Simulation summary

Compound; Space group; Method; Result
In2Ir2Sr3; Pbcm; r²SCAN; "nearest neighbours (Ir–In) 2.70 Å; nearest neighbours (Sr–Ir) 3.08 Å; nearest neighbours (Sr–In) 3.19 Å"
RhNiCo2; I-4m2; r²SCAN; states at the Fermi level 0.71 per eV per atom
Li4P2O7; P-1; r²SCAN; "mean Bader charge (Li) 0.90 e; mean Bader charge (P) 3.87 e; mean Bader charge (O) -1.62 e"
C28H28MnN6O12; P-1; HSE; theoretical least direct gap 2.95 eV